Computed values

monoclinic GeSnO4(001) surface in P2_1/c, film thickness 10.3 Å
functional: r2SCAN+D3(BJ)-ATM
VBM depth below vacuum: 7.6 eV

alpha-LiAlO2(11-20) surface in R-3m, film thickness 5.6 Å
functional: rSCAN
VBM depth below vacuum: 6.3 eV

monoclinic InScN2(010) surface in Cm, film thickness 7.1 Å
functional: r2SCAN+D3(BJ)-ATM
VBM depth below vacuum: 4.6 eV

rhombohedral BiSbSeTe2 in R3m, two-dimensional structure, number of layers: 1
functional: r2SCAN
remark: doubtful
VBM depth below vacuum: 5.2 eV